O_i in amorphous InGaZnO4 with a low mass density of 4.75 g/cm³ (at a site where it rests at charge 0 as a peroxide ion, with O bonded to Ga at 1.84 Å, and O bonded to Zn at 1.90 Å, In at 2.18 Å) was studied in HSE06 (relaxed in HSE06) (remark: a learned potential made the glass; not checked against measurements, and a related check on crystals missed; one site in one model), where its transition level below conduction band (0/-1) equals 0.57 eV, its transition level below conduction band (-1/-2) equals 1.34 eV, its transition level above valence band (0/-2) equals 1.67 eV, its transition level above valence band (0/-1) equals 2.06 eV and its transition level above valence band (-1/-2) equals 1.28 eV.